Calculated properties

hexagonal calcium copper germanide (CaCuGe) [P63/mmc] by r2SCAN meta-GGA -> saturation magnetization 0.062 T, electron spin polarisation at ε_F -47 %
monoclinic magnesium technetium chloride (MgTcCl6) [C2/m] by r2SCAN+rVV10 -> formation enthalpy -1.45 eV per atom
triclinic C18H18N8Pd [P-1] by r2SCAN+rVV10 -> bulk modulus K 14 GPa
tetragonal rubidium cadmium antimonide (RbCdSb) [P4/nmm] by HSE06 hybrid DFT -> computed band gap 0.14 eV
orthorhombic cerium gadolinium sulfide (CeGdS3) [Pnma] by r2SCAN meta-GGA -> mean Bader atomic volume of cerium 19.6 Å^3, mean Bader atomic volume of gadolinium 16.6 Å^3, mean Bader atomic volume of sulfur 26.8 Å^3
Sr3Ca5Mn5Ti3O24 [P1] by r2SCAN+U -> energy above the convex hull 25 meV atom⁻¹, calculated density 4.81 g/cm3
tetragonal actinium vanadium nitride (Ac3V2N6) [I4/mmm] by r2SCAN meta-GGA -> Ac-6d N(E_F) per eV per Ac atom 0.16, Ac-5f N(E_F) per eV per Ac atom 0.051, V-3d N(E_F) per eV per V atom 0.71, N-2p N(E_F) per eV per N atom 0.066
orthorhombic lanthanum yttrium gold telluride (La2YAuTe5) [Cmc21] by r2SCAN+rVV10 shifted to the HSE06 gap -> index of refraction along a at a wavelength of 589 nm 3.91, refractive index for 589 nm light polarised parallel to the b-axis 3.97, index of refraction for c-polarized light (589 nm) 4.06
cubic TaFeIrAl intermetallic [F-43m] by r2SCAN meta-GGA -> formation enthalpy -0.62 eV per atom
cubic MgPb2TeO6 [Fm-3m] by r2SCAN meta-GGA -> bulk modulus K 136 GPa
tetragonal lanthanum ruthenium palladium nitride (La2RuPdN) [P4/mmm] by r2SCAN meta-GGA -> mean Bader atomic volume of lanthanum 21.5 Å^3, mean Bader atomic volume of ruthenium 22.2 Å^3, mean Bader atomic volume of palladium 28.1 Å^3, mean Bader atomic volume of nitrogen 11.1 Å^3
Fr2Pd3NpS6 [Fmmm] by r2SCAN+rVV10 -> mean Bader atomic volume of francium 41.1 Å^3, mean Bader atomic volume of palladium 19.5 Å^3, mean Bader atomic volume of neptunium 18.6 Å^3, mean Bader atomic volume of sulfur 26.6 Å^3
monoclinic potassium copper phosphate [P21] by r2SCAN meta-GGA -> shear modulus G 24.6 GPa, Young's modulus 64.1 GPa, Poisson ratio 0.30, calculated density 3.33 g/cm3, bulk modulus B 52.4 GPa, universal elastic anisotropy (A_U) 0.68
monoclinic Bi2Sr6SbI3 [C2/m] by r2SCAN+rVV10 -> average volume per atom 39.9 Å^3/atom
triclinic SrFeP2O8 [P-1] by r2SCAN+U -> DOS effective mass m_d* of the conduction band 8.4 m₀, effective density of states at the conduction band edge at 300 K 6.1e+20 cm^-3, splitting between the lowest CB and the next like-spin CB 0.11 eV, effective mass (holes) 18 m₀, hole DOS effective mass 9.3 m₀, effective density of states in the valence band at 300 K 7.1e+20 cm^-3
tetragonal BaAu2Bi2 intermetallic [I4/mmm] by r2SCAN+rVV10 -> bulk modulus K 64 GPa
hexagonal yttrium rhodium gallium silicide (Y3Rh9Ga3Si2) [P-62m] by r2SCAN meta-GGA -> ω_p 2.37 eV, v_F,rms 3.04 ×10⁵ m/s, ρ_0λ product 29.7 ×10⁻¹⁶ Ω m², lowest plasma frequency ω_p 2.04 eV, maximum plasma energy ħω_p 2.93 eV, resistivity scaling figure of merit ρλ for the best axis 17.6 ×10⁻¹⁶ Ω m²
rhombohedral iron gallium silicide (Fe12GaSi3) [R-3m] by r2SCAN meta-GGA -> minimum Fe–Fe interatomic distance 2.42 angstrom, distance between the nearest iron and silicon atoms 2.42 angstrom, distance between the nearest iron and gallium atoms 2.48 angstrom
cubic barium hafnium zirconium selenide (Ba2HfZrSe6) [Fm-3m] by r2SCAN+rVV10 -> distance between the nearest hafnium and selenium atoms 2.60 angstrom, distance between the nearest zirconium and selenium atoms 2.62 angstrom, distance between the nearest barium and selenium atoms 3.69 angstrom
tetragonal Ba4H4ICl3 [P4mm] by r2SCAN+rVV10 -> mean Bader atomic volume of barium 26.4 Å^3, mean Bader atomic volume of hydrogen 11.9 Å^3, mean Bader atomic volume of iodine 46.1 Å^3, mean Bader atomic volume of chlorine 32.1 Å^3
hexagonal Ti2Cu3Al intermetallic [P63/mmc] by r2SCAN meta-GGA -> volume-normalized absorption cross section of a small nanosphere in water (400–700 nm) 20 μm²/μm³, volume-normalized absorption cross section of a small nanosphere in water (700–1350 nm) 4.9 μm²/μm³
triclinic MgK2Si3O8 [P1] by r2SCAN+SOC -> valence-band spin splitting Δ_v 2 meV, conduction-band spin splitting 0.00 meV
CaLa2YIr [P4/mmm] by r2SCAN meta-GGA -> Ca-3d N(E_F) per eV per Ca atom 0.69, La-5d N(E_F) per eV per La atom 1.63, La-4f N(E_F) per eV per La atom 0.16, Y-4d N(E_F) per eV per Y atom 1.28, Ir-5d N(E_F) per eV per Ir atom 0.17
hexagonal scandium manganese tin germanide (ScMn6Sn2Ge4) [P6/mmm] by r2SCAN meta-GGA -> average partial charge on scandium by Bader partitioning 1.54 e, average partial charge on manganese by Bader partitioning 0.22 e, average partial charge on tin by Bader partitioning -0.27 e, average partial charge on germanium by Bader partitioning -0.57 e
tetragonal FeNi intermetallic [I41/amd] by r2SCAN meta-GGA -> real part ε_1 of the complex permittivity for 633 nm light -4.9, ε″(633 nm) 30
monoclinic Au5Zn2Ga2 intermetallic [C2/m] by r2SCAN meta-GGA -> Ga NQCC (absolute value) 18.0 MHz, highest-frequency Ga NQR line 9.07 MHz
orthorhombic niobium ruthenium germanide (Nb5Ru6Ge) [Immm] by r2SCAN meta-GGA -> Nb-4d N(E_F) per eV per Nb atom 0.83, Ru-4d N(E_F) per eV per Ru atom 0.62, Ge-4s N(E_F) per eV per Ge atom 0.075, Ge-4p N(E_F) per eV per Ge atom 0.29
rhombohedral lithium silver yttrium bromide (LiAg2YBr6) [R-3] by r2SCAN+rVV10 -> V_zz at the Li nucleus 0.009 ×10²¹ V/m², EFG asymmetry (Li) 0.00, Li NQCC (absolute value) 0.0084 MHz, highest-frequency Li NQR line 0.0042 MHz, V_zz at the Ag nucleus 1.12 ×10²¹ V/m², EFG asymmetry (Ag) 0.00
LaCuMgFeO6 [Pc] by r2SCAN+U -> DOS effective mass m_d* of the conduction band 1.3 m₀, effective density of states at the conduction band edge at 300 K 3.5e+19 cm^-3, splitting between the lowest CB and the next like-spin CB 0.11 eV, effective mass (holes) 2.5 m₀, hole DOS effective mass 3.1 m₀, effective density of states in the valence band at 300 K 1.4e+20 cm^-3
LaCu6P2 [P4/mmm] by r2SCAN meta-GGA -> width of the hyperbolic frequency range 0.00 eV, ⟨ε_2^inter⟩ (800–2500 nm) 23
cubic nickel diselenide by r2SCAN meta-GGA -> average nickel spin moment with its induced spin polarisation included 1.58 μ_B
triclinic NaMnS2O8 [P-1] by r2SCAN+U -> saturation magnetization 0.32 T